{"formula": "NbRuPt2", "sg": "P4/mmm", "xc": "r2SCAN-L", "remark": "doubtful: it includes the strain energy of another functional's geometry", "ΔHf [eV per atom]": -0.51}
{"formula": "BaSnO3", "sg": "C2/c", "xc": "MACE-MPA-0+D3(BJ) (machine-learned potential)", "ΔHf [eV per atom]": -2.35}
{"formula": "Fe6GaAl", "sg": "P4/mmm", "xc": "HSE06", "remark": "doubtful: it relaxed to a cell whose proportions differ from the given one's by over 8%", "density of electronic states g(E) within roughly 0.4 eV on either side of the Fermi level [states/eV per atom]": 0.376, "spin polarization near the Fermi level [%]": -36.83, "VRH shear modulus G [GPa]": 61.12, "E_VRH [GPa]": 158.7, "C11 [GPa]": 179.7, "C12 [GPa]": 94.76}
{"formula": "WPd3", "case": "(100) film, about 9 Å thick ({0001} on the underlying hexagonal axes), with Pt for the outermost Pd", "xc": "HSE12s", "calculated VBM–CBM gap [eV]": 0.00}
{"formula": "BaGaAlTe4", "sg": "P4/nbm", "xc": "r2SCAN+D4", "remark": "doubtful: it includes the strain energy of another functional's geometry", "ΔHf [eV per atom]": -1.00}
{"formula": "Hg3Zn3Se2Te4", "sg": "Pmm2", "xc": "HSE06", "calculated largest eigenvalue gap in the neighborhood of the Fermi level [eV]": 0.621, "calculated electronic gap between occupied and empty levels [eV]": 0.621}
{"formula": "W5MoAl2", "sg": "P-4m2", "case": "Sn substituting for Al, 1 in 8", "xc": "HSE06", "density of electronic states g(E) within roughly 0.4 eV on either side of the Fermi level [states/eV per atom]": 0.346}
{"formula": "Ti4C3O", "sg": "Cmmm", "case": "neutral Ti vacancy (next to 4 C and 2 O), 32-atom cell", "xc": "HSE06", "density of electronic states g(E) within roughly 0.4 eV on either side of the Fermi level [states/eV per atom]": 0.203}
{"formula": "YPt5As", "sg": "P4/mmm", "case": "neutral Y vacancy, 28-atom cell, from the pure elements", "xc": "r2SCAN+D3(BJ)+SOC", "remark": "doubtful: it includes the strain energy of another functional's geometry", "formation energy [eV]": 5.93}
{"formula": "ZrNi2Ge3", "sg": "I4/mmm", "case": "As substituting for Ge (5-fold site), 1 in 12", "xc": "r2SCAN+SOC", "density of electronic states g(E) within roughly 0.4 eV on either side of the Fermi level [states/eV per atom]": 0.368}
{"formula": "Au5Cu2", "sg": "C2/c", "xc": "TM", "remark": "doubtful: it includes the strain energy of another functional's geometry", "ΔHf [eV per atom]": 0.01}
{"formula": "Co3Pd3HfGe4", "sg": "Pm", "xc": "PET-OMat-S (machine-learned potential)", "VRH shear modulus G [GPa]": 52.72, "E_VRH [GPa]": 141.9, "largest normal-mode wavenumber at the simulation cell's Brillouin-zone center [cm⁻¹]": 304.9, "E_mix (ref. Co6HfGe4 and Pd6HfGe4, both P-6m2) [meV atom⁻¹]": 40.05, "Poisson's ratio (Hill)": 0.346, "longitudinal wave velocity of the polycrystalline aggregate [km/s]": 4.757}